DFT-r2SCAN predicts that KCO2N6 (space group P-1) has a zz component of the K electric-field-gradient tensor in its principal axis system of -1.55 ×10²¹ V/m², a quadrupole asymmetry parameter for potassium of 0.49, an unsigned quadrupole coupling constant (QCC) of K of 2.27 MHz, a frequency of the uppermost K NQR line of 1.18 MHz, a zz component of the C electric-field-gradient tensor in its principal axis system of -1.51 ×10²¹ V/m² and a quadrupole asymmetry parameter for carbon of 0.45.

DFT-r2SCAN gives tetragonal CuSn₆Sr (space group P4/mmm) a D(EF) of 0.45 per eV per atom.

DFT-r2SCAN gives cubic PuBe₁₃ (plutonium beryllide) (space group Fm3̄c) a DOS(EF) (with SOC) of 0.21 per eV per atom.

DFT-r2SCAN predicts that cubic Ga₁₂MgY₄ (space group Im3̄m) has a Re(ε) at 633 nm of -8.9 and a dielectric loss factor ε″ at 633 nm wavelength of 35.

DFT-r2SCAN gives tetragonal ScTi₂Zr₂ (space group P4/mbm) a D(EF) of 1.20 per eV per atom.

r2SCAN+U shifted to the HSE06 gap predicts that triclinic V₃O₅ (trivanadium pentoxide) (space group P1̄) has a calculated absorption edge offset above Eg of 0.12 eV, a photon energy hν at the 10 per micron onset of direct absorption of 2.02 eV, a coefficient of direct absorption for 589 nm light of 13 per μm and an ideal solar cell efficiency for a 0.5 μm thick absorber with direct absorption only of 23.2 %.

DFT-r2SCAN predicts that tetragonal Fe₂Si₂Tm (space group I4/mmm) has an imaginary part of the interband dielectric function at 3 eV of 11 and an imaginary part of the interband dielectric function at 5 eV of 8.2.

DFT-r2SCAN predicts that cubic CNi₂Ta₄ (space group Fd3̄m) has a compression modulus of 244 GPa.

r2SCAN+U+rVV10 shifted to the HSE06 gap predicts that V3OF11 (space group Pc) has a nc(589 nm) of 1.74, a RI at 589 nm (along b) of 1.74 and an index of refraction for 589 nm light polarized perpendicular to the bc-plane of 1.89.

r2SCAN+rVV10 gives hexagonal Bi₃SY₅ (space group P6₃/mcm) a logarithmic volume derivative of the magnetic moment of 1.37 and a bulk modulus under hydrostatic loading of 71.5 GPa.

r2SCAN shifted to the HSE06 gap predicts that cubic CsF₁₀Pm₃ (space group Fm3̄m) has a photon energy hν at the 10 per micron onset of direct absorption of 9.49 eV, a coefficient of direct absorption for 589 nm light of 0.00 per μm and an ideal solar cell efficiency for a 0.5 μm thick absorber with direct absorption only of 0.0 %.

DFT-r2SCAN predicts that orthorhombic Cu₄Si₄YZr₂ (space group Immm) has an imaginary part of the interband dielectric function at 3 eV of 17 and an imaginary part of the interband dielectric function at 5 eV of 10.

r2SCAN+rVV10 gives tetragonal La₄NSb₂ (space group I4/mmm) an unsigned quadrupole coupling constant (QCC) of N of 2.42 MHz and a frequency of the uppermost N NQR line of 1.81 MHz.

DFT-r2SCAN predicts that Pb4Sn3WO13 (space group R3m) has a per-atom electron population of the occupied Sn(5p) states of 0.9, a VBM-referenced center of mass of the occupied Sn 5p partial DOS of -4.11 eV, a per-atom electron population of the occupied W(5d) states of 3.0, a VBM-referenced center of mass of the occupied W 5d partial DOS of -4.84 eV, a per-atom electron population of the occupied O(2p) states of 5.0 and a VBM-referenced center of mass of the occupied O 2p partial DOS of -2.63 eV.

r2SCAN shifted to the HSE06 gap predicts that HfSi2O6 (space group C2/c) has a long-wavelength index of refraction of 1.69, an ε∞ of 2.84, an index of refraction n for 589 nm light of 1.70, a long-wavelength Δn of 0.043, a birefringence at a wavelength of 589 nm of 0.046 and an Abbe coefficient of 65.

r2SCAN+U gives triclinic O₁₂Pu₃TeTl₂ (space group P1̄) a per-atom electron population of the occupied O(2p) states of 4.6 and a VBM-referenced center of mass of the occupied O 2p partial DOS of -3.00 eV.